Computed values

Au2SnBi2 (P21/m), (010) surface, d_slab = 6.5 Å by r²SCAN (remark: doubtful) → density of states within about 0.2 eV of the Fermi energy 0.236 states/eV per atom
HfTi6Sn4 (R-3m), (10-11) surface, d_slab = 14.3 Å by HISS → density of states within about 0.2 eV of the Fermi energy 0.583 states/eV per atom
Mn2Pt6Ni (Fmmm) by SOGGA (remark: not the ground state) → density of states within about 0.2 eV of the Fermi energy 0.936 states/eV per atom, spin polarisation of the electronic states near the Fermi level 41.84 %, largest atomic spin magnetic moment 3.335 μB
Sc4Pd2CuIn (R-3m) by HSE → density of states within about 0.2 eV of the Fermi energy 0.496 states/eV per atom
Ca2LaAu2, (101)-cut slab, about 8 Å thick, orientation given in the ordered crystal's axes, with barium in place of the outermost calcium by GGA-PBEsol → density of states within about 0.2 eV of the Fermi energy 0.943 states/eV per atom
Sc2HfCu (P4/mmm), (110) surface, d_slab = 8.9 Å by r²SCAN → density of states within about 0.2 eV of the Fermi energy 1.124 states/eV per atom
Pt2NiGe4 (R-3m), (11-20) surface, d_slab = 7.8 Å by r²SCAN → density of states within about 0.2 eV of the Fermi energy 0.448 states/eV per atom
BaPt2Al2 (P4/nmm), (100) surface, d_slab = 6.6 Å by HSE (remark: doubtful) → density of states within about 0.2 eV of the Fermi energy 0.296 states/eV per atom